r2SCAN run on Ga2Li2Se3Te (space group C2, no. 5) finished: lowest zone-center optical phonon frequency (negative if imaginary) = 67.51 cm^-1, relative permittivity εr (electronic contribution, averaged over directions) = 5.721, mean long-wavelength refractive index = 2.392
PBEsol+D3(BJ) run on Hg2Zn4TeSSe4 (space group C2) finished: computed lowest direct band-gap energy E_dir = 0.240 eV
HSE06 run on Hf3S2SeTe3 (space group R3) (remark: doubtful: it includes the strain energy of another functional's geometry) finished: formation energy per atom = -1.32 eV/atom
EV93 run on Cd2HfO4 (space group C2/m, no. 12) finished: directionally averaged hole effective mass (harmonic mean) = 1.602 m₀
PBEsol+D3(BJ) run on Al2AsSb (space group Pmn21, no. 31) finished: directionally averaged hole effective mass (harmonic mean) = 0.334 m₀
r2SCAN run on AlBCu2Se4 (space group I-4, no. 82) finished: atomic volume = 19.2 Å³ per atom
LDA run on RbKLi2Se2 (space group P4mm), +3% biaxial strain in the (110) plane, other dimensions held finished: lowest zone-center optical phonon frequency (negative if imaginary) = 72.36 cm^-1, relative permittivity εr (electronic contribution, averaged over directions) = 4.214, mean long-wavelength refractive index = 2.053
PET-OMat-S (machine-learned potential) run on BiLi2PSr2 (space group P-6m2, no. 187) (remark: without LO-TO splitting) finished: top zone-centre optical mode = 410 cm^-1
PET-MAD-S 1.6 (machine-learned potential) run on GeMg2P4Sn (space group I-4, no. 82) finished: formation energy per atom = -0.40 eV/atom
HSE06 run on Ba2Sr2Ti2Te7Se (space group P1) finished: computed Eg = 1.91 eV
HSE06 run on β-MoO4Zn finished: computed lowest direct band-gap energy E_dir = 3.772 eV [observed: band gap 3.22 eV (wolframite)]
r2SCAN run on ScW4Zr (space group F-43m, no. 216), -2.25% (111) biaxial strain finished: lowest zone-center optical phonon frequency (negative if imaginary) = 133.9 cm^-1